Computed values

Formula  Space group  Method  Free-carrier plasma energy without interband screening [eV]  Smallest principal Drude plasma energy ħω_p [eV]  Lowest plasmon frequency [eV]  −Re(ε)/Im(ε) at a wavelength of 633 nm  Total solar absorptance of an opaque surface [%]  Fraction of daylight transmitted by a 10-nm-thick film [%]
Y6Ag5Sb  Immm  r²SCAN  2.64  2.42  11.78  0.20  46  40